1. Zr$_{4}$NiAg(101) surface (No. 124), 6.2 Å film: r²SCAN density of states within about 0.2 eV of the Fermi energy 1.120 states/eV per atom
2. WMoSSe3 (P21/m), sheet, 1 layer: r2SCAN+D3(BJ) cleavage energy E$_{cl}$ 0.45 J/m2
3. InGaSe$_{2}$ (No. 2): LDA (remark: doubtful: the gap is so narrow that the bands may be crossed or inverted) computed bandgap 0.12 eV
4. YLuO$_{3}$(0001) surface (No. 148), 19.8 Å film: MACE-MPA-0 (machine-learned potential) surface energy per unit area 1.38 J/m2
5. NaAlP$_{2}$Se$_{6}$, P-site As in a sheet, 12.5% As: HISS CBM depth below vacuum 3.60 eV
6. Cd$_{2}$Hg$_{3}$Se$_{2}$S$_{3}$ (No. 8): mBEEF atomic volume 27.4 Å3/atom
7. NbSn$_{2}$ (No. 140): PBEsol+DMFT maximum dynamically screened moment of a d shell in the paramagnetic state 0.153 μ_B, largest unscreened (instantaneous) d-shell local moment 1.748 μ_B, QP mass enhancement 1.101
8. BaNi$_{2}$Si (No. 194): LAK density of states within about 0.4 eV of the Fermi energy 0.643 states/eV per atom
9. BaLaS$_{2}$F(100) surface (No. 129), 4.2 Å film: PBEsol+D3(BJ) surface energy per unit area 0.91 J/m2
10. SrRuIrGa2 (I-4m2): r2SCAN+SOC density of states within about 0.2 eV of the Fermi energy 0.705 states/eV per atom
11. CrB-type ScSi, Sc-site Na, 1 in 14: r²SCAN unit cell dimension a 4.022 Å, unit cell dimension b 9.917 Å, c 3.667 Å, average distance from the dopant site to its 7 nearest neighbors 2.894 Å, ΔV$_{atom}$/V$_{atom}$ 1.099 %
12. KAgF$_{3}$ (No. 62): HSE06 density of states within about 0.4 eV of the Fermi energy 0.219 states/eV per atom